Computed values

formula, system, method, remark, ionisation energy (vertical) [eV], adiabatic ionization energy (AIE) [eV], electron affinity (vertical) [eV], EA_adiab [eV], vertical detachment energy of the anion [eV]
gaseous Mn(OH), name: hydroxomanganese, CCSD(T)//ωB97X-D3(BJ), not checked against measurements, 7.65, 7.53, 0.92, 1.00, 1.08